ωB97M-V/SMD//B3LYP-D4 run on the aqueous oxidation of the Ge-Ge bond of GeH2(GeH3)-GeH3 (a cluster model of germanium) by HO2⁻, 6 further explicit waters, etchant at 1 mol/L, one-step oxidation (remark: this method missed its lab check; probably too high, as this functional overestimates saddles with a long O-O bond; ωB97M-V's barriers for Ge and SiGe are far above those from measured etch rates) finished: Gibbs energy barrier at 25 °C (largest rise from the reactants or any minimum reached first) = 123.7 kJ/mol, log10 of the Eyring rate per bond in s⁻¹ (25 °C, 1 mol/L of etchant) = -8.9, log10 of the second-order Eyring rate constant per bond in L mol⁻¹ s⁻¹ (25 °C, dilute limit) = -8.9
ωB97M-V/C-PCM//B3LYP-D4 run on aqueous-phase scission of the gallium–oxygen bond in GaCl2(H2O)-OGa(OH)2(H2O) (a molecular model for Ga2O3) by the HF2⁻ ion, extra explicit H2O: 3, etchant: 1 mol/L, path: alternative to lowest found, mechanism: metal binds incoming group first (remark: this method missed its lab check; the metal has fewer neighbors than in many solids, so may react far more easily than its film; the metal may hold too few waters; ωB97M-V's barriers on metals are below measured ones; forms with a further bridge, which can be much lower, were left out) finished: Gibbs energy barrier at 25 °C (largest rise from the reactants or any minimum reached first) = 48.8 kJ/mol
PBE0-D3(BJ)/SMD//B3LYP-D4 run on aqueous Ga(OH)2(H2O)-AsH2 + HF reaction (Ga–As cleavage, GaAs cluster model), extra explicit H2O: 6, etchant: 1 mol/L, path: alternative to lowest found, mechanism: metal binds incoming group first (remark: this method missed its lab check; the metal has fewer neighbors than in many solids, so may react far more easily than its film; the metal may hold too few waters; ωB97M-V's barriers on metals are below measured ones) finished: Gibbs energy barrier at 25 °C (largest rise from the reactants or any minimum reached first) = 86.2 kJ/mol
ωB97M-V/C-PCM//B3LYP-D4 run on the aqueous cleavage of the Si-O bond of SiF2-O in the ring SiF2O(SiH2O) (a cluster model of strained SiO2) by water (helped by H3PO4), 3 further explicit waters, etchant at 1 mol/L, an alternative to the lowest path found, associative path (remark: this method missed its lab check; rough, as a constrained structure stands in for a saddle) finished: Gibbs energy barrier at 25 °C (largest rise from the reactants or any minimum reached first) = 29.3 kJ/mol
LC-ωPBE-D3(BJ)/SMD//B3LYP-D4 run on aqueous Si-O bond cleavage of Si(OH)3-OAl(OH)3⁻ (Al silicate cluster model) by HF, explicit solvation by 3 further H2O, 1 mol dm⁻³ etchant, associative mechanism as an alternative to the lowest route found (remark: this method missed its lab check; the metal has fewer neighbors than in many solids, so may react far more easily than its film; the metal may hold too few waters; forms with a further bridge, which can be much lower, were left out) finished: Gibbs energy barrier at 25 °C (largest rise from the reactants or any minimum reached first) = 63.3 kJ/mol
PBE0-D3(BJ)/SMD//B3LYP-D4 run on the aqueous cleavage of the Si-N bond of Si(NHSiH3)2(NH2)-NH2 (a cluster model of silicon nitride) by H2PO4⁻, 3 further explicit waters, etchant at 1 mol/L, an alternative to the lowest path found, associative path (remark: this method missed its lab check; ωB97M-V's Si-N barriers are far below those from measured etch rates) finished: Gibbs energy barrier at 25 °C (largest rise from the reactants or any minimum reached first) = 31.9 kJ/mol
LC-ωPBE-D3(BJ)/SMD//B3LYP-D4 run on the aqueous cleavage of the Si-H bond of SiH(SiH3)(OH)-H (a cluster model of silicon) by OH⁻, 3 further explicit waters, etchant at 1 mol/L, an alternative to the lowest path found, associative path (remark: this method missed its lab check) finished: Gibbs energy barrier at 25 °C (largest rise from the reactants or any minimum reached first) = 52.9 kJ/mol
LC-ωPBE-D3(BJ)/SMD//B3LYP-D4 run on H2O2-driven aqueous oxidation of the Si-C bond of the cluster SiF3-CH2SiH3, modelling SiC or SiCO, 1 M etchant, +3 explicit H2O, multi-step oxidation (remark: this method missed its lab check) finished: Gibbs energy barrier at 25 °C (largest rise from the reactants or any minimum reached first) = 154.3 kJ/mol, log10 of the Eyring rate per bond in s⁻¹ (25 °C, 1 mol/L of etchant) = -14.2
ωB97M-V/SMD//B3LYP-D4 run on Si-Ge bond breaking by H2O in the water-solvated Si(OH)3-Ge(GeH3)3 cluster model of SiGe, alternative associative route rather than the lowest found, in neat water with 3 additional explicit waters (remark: this method missed its lab check; ωB97M-V's barriers for Ge and SiGe are far above those from measured etch rates) finished: Gibbs energy barrier at 25 °C (largest rise from the reactants or any minimum reached first) = 67.2 kJ/mol
ωB97M-V/C-PCM//B3LYP-D4 run on the aqueous cleavage of the In-P bond of In(OH)2(H2O)-PH2 (a cluster model of InP) by acid hydrolysis with H3O⁺, 4 further explicit waters, etchant at 1 mol/L, hydrolysis (remark: this method missed its lab check; the metal has fewer neighbors than in many solids, so may react far more easily than its film; the metal may hold too few waters; ωB97M-V's barriers on metals are below measured ones) finished: Gibbs energy barrier at 25 °C (largest rise from the reactants or any minimum reached first) = 99.8 kJ/mol, log10 of the Eyring rate per bond in s⁻¹ (25 °C, 1 mol/L of etchant) = -4.7
ωB97M-V/SMD//B3LYP-D4 run on the aqueous cleavage of the Y-O bond of Y(OH)F(H2O)-OY(OH)2(H2O) (a cluster model of Y2O3) by HF with H3O⁺, 3 further explicit waters, etchant at 1 mol/L, its parts already together, a path on which the metal first binds the new group (remark: this method missed its lab check; the metal has fewer neighbors than in many solids, so may react far more easily than its film; the metal may hold too few waters; ωB97M-V's barriers on metals are below measured ones; forms with a further bridge, which can be much lower, were left out) finished: Gibbs energy barrier at 25 °C (largest rise from the reactants or any minimum reached first) = 46.3 kJ/mol, log10 of the Eyring rate per bond in s⁻¹ (25 °C, 1 mol/L of preassociated etchant) = 4.7
PBE0-D3(BJ)/SMD//B3LYP-D4 run on breaking of the Si-N bond by OH⁻(aq) in SiN_x modeled as the cluster Si(OH)3-NHSiH3, no added explicit waters, c(etchant) = 1 mol dm⁻³, via an associative pathway (remark: this method missed its lab check; with so few waters the barrier may be far off; ωB97M-V's Si-N barriers are far below those from measured etch rates) finished: Gibbs energy barrier at 25 °C (largest rise from the reactants or any minimum reached first) = 71.5 kJ/mol, log10 of the Eyring rate per bond in s⁻¹ (25 °C, 1 mol/L of etchant) = 0.3
ωB97M-V/C-PCM//B3LYP-D4 run on aqueous cleavage of the Si-O bond of Si(CH=CH2)(CH3)2-OSiH3 (a cluster model of a silylated oxide or low-k film) by water, extra explicit H2O: 3, medium: pure water, mechanism: direct with no adduct (remark: this method missed its lab check) finished: Gibbs energy barrier at 25 °C (largest rise from the reactants or any minimum reached first) = 152.8 kJ/mol, log10 of the Eyring rate per bond in s⁻¹ (25 °C, in pure water) = -14.0
PBE0-D3(BJ)/SMD//B3LYP-D4 run on water attack on the SiN_x model cluster Si(NH2)3-NH2 in the aqueous phase with rupture of the Si–N bond, alternative associative route rather than the lowest found, in neat water with 6 additional explicit waters (remark: this method missed its lab check; ωB97M-V's Si-N barriers are far below those from measured etch rates) finished: Gibbs energy barrier at 25 °C (largest rise from the reactants or any minimum reached first) = 67.3 kJ/mol
PBE0-D3(BJ)/SMD//B3LYP-D4 run on aqueous cleavage of the Si-H bond of Si(OH)-H on an edge of a ten-atom cage cut from silicon and capped with H, as on a (100) face (a cluster model of silicon) by OH⁻ with N(CH3)4⁺, associative reaction path, 1 M etchant as a preformed complex, 3 added explicit waters (remark: this method missed its lab check) finished: Gibbs energy barrier at 25 °C (largest rise from the reactants or any minimum reached first) = 56.6 kJ/mol, log10 of the Eyring rate per bond in s⁻¹ (25 °C, 1 mol/L of preassociated etchant) = 2.9
ωB97M-V/C-PCM//B3LYP-D4 run on cleavage of the Si-N bond of Si(OH)3-N(SiH3)2, a cluster model of Si3N4, by ethanoic acid in aqueous solution, microsolvated by 3 extra waters, 1 mol/L etchant, associative route (remark: this method missed its lab check; ωB97M-V's Si-N barriers are far below those from measured etch rates) finished: Gibbs energy barrier at 25 °C (largest rise from the reactants or any minimum reached first) = 83.3 kJ/mol, log10 of the Eyring rate per bond in s⁻¹ (25 °C, 1 mol/L of etchant) = -1.8
ωB97M-V/SMD//B3LYP-D4 run on the aqueous cleavage of the Ge-Si bond of GeH3-SiH3 (a cluster model of SiGe) by HF2⁻ with NH4⁺, 3 further explicit waters, etchant at 1 mol/L, its parts already together, direct path with no adduct (remark: this method missed its lab check; ωB97M-V's barriers for Ge and SiGe are far above those from measured etch rates) finished: Gibbs energy barrier at 25 °C (largest rise from the reactants or any minimum reached first) = 161.5 kJ/mol, log10 of the Eyring rate per bond in s⁻¹ (25 °C, 1 mol/L of preassociated etchant) = -15.5
PBE0-D3(BJ)/SMD//B3LYP-D4 run on Si–O scission in Si(OH)3-OH by H3PO4(aq), microsolvated by 4 extra waters, 1 mol/L etchant, associative route (remark: this method missed its lab check) finished: Gibbs energy barrier at 25 °C (largest rise from the reactants or any minimum reached first) = 64.0 kJ/mol, log10 of the Eyring rate per bond in s⁻¹ (25 °C, 1 mol/L of etchant) = 1.6
ωB97M-V/SMD//B3LYP-D4 run on aqueous Si(OH)2F-OSiH3 + H3PO4 reaction (Si–O cleavage, SiO2 cluster model), no added explicit waters, c(etchant) = 1 mol dm⁻³, via an associative pathway (remark: this method missed its lab check) finished: Gibbs energy barrier at 25 °C (largest rise from the reactants or any minimum reached first) = 59.8 kJ/mol, log10 of the Eyring rate per bond in s⁻¹ (25 °C, 1 mol/L of etchant) = 2.3, log10 of the second-order Eyring rate constant per bond in L mol⁻¹ s⁻¹ (25 °C, dilute limit) = 2.3
LC-ωPBE-D3(BJ)/SMD//B3LYP-D4 run on Si-O bond cleavage in the Si(OH)3-OC2H5 cluster model of deposited SiO2 by HF in aqueous solution, microsolvated by 3 extra waters, 1 mol/L etchant, associative route (remark: this method missed its lab check) finished: Gibbs energy barrier at 25 °C (largest rise from the reactants or any minimum reached first) = 70.4 kJ/mol, log10 of the Eyring rate per bond in s⁻¹ (25 °C, 1 mol/L of etchant) = 0.5
r²SCAN-D4/SMD//B3LYP-D4 run on Si-N cleavage by aqueous HO2⁻ (O-O bond preserved) in a Si(CH3)3-NHSiH3 cluster representing SiCN, 3 more waters included explicitly, 1 mol dm⁻³ etchant, proceeds directly with no adduct (remark: this method missed its lab check; ωB97M-V's Si-N barriers are far below those from measured etch rates) finished: Gibbs energy barrier at 25 °C (largest rise from the reactants or any minimum reached first) = 74.1 kJ/mol, log10 of the Eyring rate per bond in s⁻¹ (25 °C, 1 mol/L of etchant) = -0.2
LC-ωPBE-D3(BJ)/SMD//B3LYP-D4 run on breaking of the Y-O bond in a cluster model of Y2O3, Y(OH)2(H2O)-OY(OH)2(H2O), on reaction with F⁻ in the aqueous phase, 3 additional explicit waters, etchant concentration 1 mol/L, via initial coordination of the entering group to the metal (remark: this method missed its lab check; rough, as its top isn't a saddle; the metal has fewer neighbors than in many solids, so may react far more easily than its film; the metal may hold too few waters; ωB97M-V's barriers on metals are below measured ones; forms with a further bridge, which can be much lower, were left out) finished: Gibbs energy barrier at 25 °C (largest rise from the reactants or any minimum reached first) = 27.9 kJ/mol, log10 of the Eyring rate per bond in s⁻¹ (25 °C, 1 mol/L of etchant) = 7.9
LC-ωPBE-D3(BJ)/SMD//B3LYP-D4 run on aqueous-phase oxidation by H2O2 of the Si-H bond in silicon modeled as a SiH(SiH3)2-H cluster, 1 M etchant, +4 explicit H2O, multi-step oxidation (remark: this method missed its lab check) finished: Gibbs energy barrier at 25 °C (largest rise from the reactants or any minimum reached first) = 164.9 kJ/mol, log10 of the Eyring rate per bond in s⁻¹ (25 °C, 1 mol/L of etchant) = -16.1
ωB97M-V/SMD//B3LYP-D4 run on aqueous cleavage of the Ti-N bond of Ti(OH)3-NHTi(OH)3 (a cluster model of the oxidised surface of a nitride of Ti) by two HF, route starting with metal binding of the new group, in 1 M pre-associated etchant with 3 extra explicit solvent waters (remark: this method missed its lab check; the metal has fewer neighbors than in many solids, so may react far more easily than its film; the metal may hold too few waters; ωB97M-V's barriers on metals are below measured ones; forms with a further bridge, which can be much lower, were left out) finished: Gibbs energy barrier at 25 °C (largest rise from the reactants or any minimum reached first) = 33.5 kJ/mol, log10 of the Eyring rate per bond in s⁻¹ (25 °C, 1 mol/L of preassociated etchant) = 6.9
PBE0-D3(BJ)/SMD//B3LYP-D4 run on breaking of the Si-N bond by OH⁻(aq) in SiN_x modeled as the cluster Si(OH)3-NH2, microsolvated by 6 extra waters, 1 mol/L etchant, associative route (remark: this method missed its lab check; ωB97M-V's Si-N barriers are far below those from measured etch rates) finished: Gibbs energy barrier at 25 °C (largest rise from the reactants or any minimum reached first) = 53.2 kJ/mol, log10 of the Eyring rate per bond in s⁻¹ (25 °C, 1 mol/L of etchant) = 3.5
PBE0-D3(BJ)/SMD//B3LYP-D4 run on Si–O bond cleavage by aqueous HF2⁻ in the low-k organosilicate cluster model Si(CH3)2(OH)-OSi(OH)3, adduct-free direct alternative to the lowest reaction path identified, at 1 M etchant with 3 more explicit waters (remark: this method missed its lab check) finished: Gibbs energy barrier at 25 °C (largest rise from the reactants or any minimum reached first) = 88.4 kJ/mol
PBE0-D3(BJ)/SMD//B3LYP-D4 run on the aqueous oxidation of the Si-C bond of SiF3-CH2SiH3 (a cluster model of SiC or SiCO) by peracetic acid, 3 further explicit waters, etchant at 1 mol/L, multistep oxidation (remark: this method missed its lab check) finished: Gibbs energy barrier at 25 °C (largest rise from the reactants or any minimum reached first) = 113.7 kJ/mol, log10 of the Eyring rate per bond in s⁻¹ (25 °C, 1 mol/L of etchant) = -7.1
ωB97M-V/SMD//B3LYP-D4 run on the aqueous cleavage of the Si-H bond of SiH2(CH3)-H (a cluster model of hydrogen-rich SiC or SiCO) by HF2⁻, 3 further explicit waters, etchant at 1 mol/L, an alternative to the lowest path found, direct path with no adduct (remark: this method missed its lab check) finished: Gibbs energy barrier at 25 °C (largest rise from the reactants or any minimum reached first) = 84.4 kJ/mol
r²SCAN-D4/SMD//B3LYP-D4 run on Ti(OH)3-NHTi(OH)3 + OH⁻ reaction in water (Ti–N cleavage, cluster model of an oxidized Ti nitride surface), reactants plus 3 explicit H2O, etchant conc. 1 M, hydrolysis route (remark: this method missed its lab check; the metal has fewer neighbors than in many solids, so may react far more easily than its film; the metal may hold too few waters; ωB97M-V's barriers on metals are below measured ones; forms with a further bridge, which can be much lower, were left out) finished: Gibbs energy barrier at 25 °C (largest rise from the reactants or any minimum reached first) = 8.2 kJ/mol, log10 of the Eyring rate per bond in s⁻¹ (25 °C, 1 mol/L of etchant) = 11.4
ωB97M-V/SMD//B3LYP-D4 run on aqueous-phase reaction of HF2⁻ with SiH2(SiH3)-SiH3 (Si cluster model) that breaks the Si-Si bond, microsolvated by 6 extra waters, 1 mol/L etchant, associative route (remark: this method missed its lab check; rough, as its top isn't a saddle) finished: Gibbs energy barrier at 25 °C (largest rise from the reactants or any minimum reached first) = 111.5 kJ/mol, log10 of the Eyring rate per bond in s⁻¹ (25 °C, 1 mol/L of etchant) = -6.7, log10 of the second-order Eyring rate constant per bond in L mol⁻¹ s⁻¹ (25 °C, dilute limit) = -6.7
ωB97M-V/C-PCM//B3LYP-D4 run on Ge–O bond cleavage in Ge(OH)3-OSiH3 (a cluster model of SiGe oxide) by aqueous HF2⁻, microsolvated by 4 extra waters, 1 mol/L etchant, associative route (remark: this method missed its lab check) finished: Gibbs energy barrier at 25 °C (largest rise from the reactants or any minimum reached first) = 30.6 kJ/mol, log10 of the Eyring rate per bond in s⁻¹ (25 °C, 1 mol/L of etchant) = 7.4
ωB97M-V/C-PCM//B3LYP-D4 run on breaking of the Si-N bond by H2PO4⁻(aq) in SiN_x modeled as the cluster Si(NHSiH3)(NH2)2-NH2, explicit solvation by 3 further H2O, 1 mol dm⁻³ etchant, associative mechanism as an alternative to the lowest route found (remark: this method missed its lab check; ωB97M-V's Si-N barriers are far below those from measured etch rates) finished: Gibbs energy barrier at 25 °C (largest rise from the reactants or any minimum reached first) = 45.7 kJ/mol